Simulation summary

At the r2SCAN+rVV10 level, BaTiO₃(010) (Amm2)/Si₃N₄(101̄0) (P31c) shows a work of separation W_sep of 2.75 J m-2, a shortest nearest-neighbor distance across the interface of 1.67 Å and an interface dipole Δ of -3.22 eV.
As measured, Au on TiO2 has a work of adhesion of 0.54 J/m² ((110) face, solid metal particles, ultrahigh vacuum, GISAXS particle shape). According to r2SCAN+rVV10, Au(001)/TiO₂(110) (brookite structure) (remark: this method failed a lab check: a work of adhesion's change between two substrates) has a work of separation W_sep of 0.63 J m-2, a work of adhesion (capped at twice the metal surface energy) of 0.63 J m-2 and a contact angle (CA) of 123 degrees.
At the r2SCAN+rVV10 level, Pnma PdSi(111) on I-4 BAsO4(100) (remark: this method failed a lab check: work of separation) shows a work of separation W_sep of 1.33 J m-2.
At the r2SCAN+rVV10 level, F-43m CdSe(110) on P63/mmc AgAlO2(10-10) shows a work of separation W_sep of 0.62 J m-2, a shortest nearest-neighbor distance across the interface of 2.16 Å and an interface dipole Δ of 0.45 eV.
At the r2SCAN+rVV10 level, LiBr(100) (Fm3̄m)/Rb₂CaH₄(001) (I4/mmm) shows a work of separation W_sep of 0.27 J m-2, a shortest nearest-neighbor distance across the interface of 1.87 Å and an interface dipole Δ of 1.83 eV.
According to r2SCAN+rVV10, AgAlTe₂(110) (I4̄2d)/BiOF(001) (P4/nmm) has a work of separation W_sep of 0.51 J m-2, a shortest nearest-neighbor distance across the interface of 1.72 Å and an interface dipole Δ of 1.17 eV.
At the r2SCAN+rVV10 level, Pm-3m LaPb3(111) on P-3m1 BaMg2As2(0001) (remark: this method failed a lab check: work of separation) shows a work of separation W_sep of 0.73 J m-2.
According to r2SCAN+rVV10, NbPd₃(001) (I4/mmm)/TiB₂(101̄2) (P6/mmm) has a work of separation W_sep of 4.35 J m-2, a shortest nearest-neighbor distance across the interface of 2.15 Å and a contact potential difference (CPD) of -0.35 eV.
According to r2SCAN+rVV10, W(110) on MoO2(100) (tugarinovite structure) (remark: this method failed its lab check) has a work of separation W_sep of 2.66 J m-2, a work of adhesion (capped at twice the metal surface energy) of 2.66 J m-2 and a contact angle (CA) of 109 degrees.
At the r2SCAN+rVV10 level, Co(111) (Fm3̄m)/TaO₂(100) (P4₂/mnm) shows a work of separation W_sep of 2.02 J m-2, a shortest nearest-neighbor distance across the interface of 1.99 Å and a contact potential difference (CPD) of 0.63 eV.
At the r2SCAN+rVV10 level, Cu₃Al(100) (Pmmn)/VH₂(111) (Fm3̄m) shows a work of separation W_sep of 2.22 J m-2, a shortest nearest-neighbor distance across the interface of 1.83 Å and a contact potential difference (CPD) of 0.37 eV.
At the r2SCAN+rVV10 level, Tl(0001) on La2SiO5(−101) (X1 oxyorthosilicate structure) (remark: this method failed a lab check: a work of adhesion's change between two substrates) shows a work of separation W_sep of 0.50 J m-2, a work of adhesion (capped at twice the metal surface energy) of 0.50 J m-2 and a contact angle (CA) of 87 degrees.
At the r2SCAN+rVV10 level, BaTe₂(112) (I4/mcm)/BaTiO₃(010) (Amm2) shows a work of separation W_sep of 0.95 J m-2, a shortest nearest-neighbor distance across the interface of 2.50 Å and an interface dipole Δ of 0.04 eV.
As measured, Pt on C (graphite) has a work of adhesion of 1.83 J/m² (2073 K, liquid metal, contact angle). According to r2SCAN+rVV10, Pt(111)/C(110) (diamond structure) (remark: this method failed its lab check) has a work of separation W_sep of 4.23 J m-2, a work of adhesion (capped at twice the metal surface energy) of 4.20 J m-2 and a contact angle (CA) of 0 degrees.
According to r2SCAN+rVV10, PtTe(0001) (R3̄m)/Ir₂Si(001) (Pnma) has a work of separation W_sep of 1.51 J m-2, a shortest nearest-neighbor distance across the interface of 2.52 Å and a contact potential difference (CPD) of -0.30 eV.
According to r2SCAN+rVV10, ZnPtF₆(011̄2) (R3̄)/MgTi₂O₅(110) (Cmcm) has a work of separation W_sep of 0.87 J m-2, a shortest nearest-neighbor distance across the interface of 2.02 Å and an interface dipole Δ of 2.36 eV.
According to r2SCAN+rVV10, TiO₂(110) (P4₂/mnm)/InAs(110) (F4̄3m) has a work of separation W_sep of 0.25 J m-2, a shortest nearest-neighbor distance across the interface of 1.79 Å and an interface dipole Δ of 1.03 eV.
At the r2SCAN+rVV10 level, CoGe(100) (C2/m)/Al(111) (Fm3̄m) shows a work of separation W_sep of 2.72 J m-2, a shortest nearest-neighbor distance across the interface of 2.42 Å and a contact potential difference (CPD) of 0.66 eV.
According to r2SCAN+rVV10, Sc₂O₂S(0001) (P6₃/mmc)/MgMoN₂(0001) (P6₃/mmc) has a work of separation W_sep of 0.92 J m-2, a shortest nearest-neighbor distance across the interface of 2.04 Å and an interface dipole Δ of -0.26 eV.
At the r2SCAN+rVV10 level, K(110)/ZrN(110) (rock salt structure) shows a work of separation W_sep of 1.07 J m-2, a work of adhesion (capped at twice the metal surface energy) of 0.26 J m-2, a contact angle (CA) of 0 degrees and an interfacial distance of 2.54 Å.
At the r2SCAN+rVV10 level, ZrS₃(001) (P2₁/m)/InAs(110) (F4̄3m) shows a work of separation W_sep of 0.26 J m-2, a shortest nearest-neighbor distance across the interface of 3.50 Å and an interface dipole Δ of 0.02 eV.
According to r2SCAN+rVV10, Pt(001)/BN(0001) (layered boron nitride structure) (remark: this method failed its lab check) has a work of separation W_sep of 0.58 J m-2, a work of adhesion (capped at twice the metal surface energy) of 0.58 J m-2 and a contact angle (CA) of 140 degrees.
At the r2SCAN+rVV10 level, HfN(100) (Fm3̄m)/ZrC(100) (Fm3̄m) shows a work of separation W_sep of 4.48 J m-2, a shortest nearest-neighbor distance across the interface of 2.22 Å and a contact potential difference (CPD) of -1.74 eV.
At the r2SCAN+rVV10 level, LuNbO₄(110) (C2/c)/SrSe(100) (Fm3̄m) shows a work of separation W_sep of 0.96 J m-2, a shortest nearest-neighbor distance across the interface of 2.47 Å and an interface dipole Δ of -0.54 eV.